DFT (r2SCAN) run on Zn at the Σ11 (113)[1-10] symmetric tilt grain boundary in bcc Mo, most stable site, one solute atom per 0.99 nm² finished: shortest Zn-Mo distance from the solute = 2.54 Å, Bader charge of the Zn solute = -0.44 e, Voronoi volume of the Zn solute = 14.6 Å³